DFT results

Within HSE06 hybrid DFT, a Ta interstitial defect (Ta(i)) in diamond cubic Si (charge +2, spin 3/2, about Td symmetry, nucleus: Si with 4 Si at 2.34 to 2.44 Å and 1 Ta at 2.49 Å, 2.49 Å from the atom with the most spin, mean of 4 alike) (remark: sensitive to the k-mesh; the isotropic part lacks core polarization) is found to have a ²⁹Si principal hyperfine coupling constant (smallest in magnitude) of 10.5 MHz, a ²⁹Si hyperfine parameter A_2 (principal values ordered by magnitude) of 10.5 MHz and a ²⁹Si A-tensor eigenvalue of greatest magnitude of 10.5 MHz.